Computed values

According to r2SCAN, diffusion of the interstitial B along the Σ9 (221)[1-10] symmetric tilt grain boundary in CsCl-type NiAl (remark: not checked against measurements; some host atoms leave their sites in the lowest form) has a segregation energy referenced to the identical defect in bulk NiAl (negative values favor segregation) of -1.97 eV.